First-principles data

compound	symmetry	method	density [g/cc]	signed distance to the hull of all other phases (positive above) [meV atom⁻¹]
La₂Si₂N₄S	P2₁, no. 4	GGA-PBEsol	5.16	85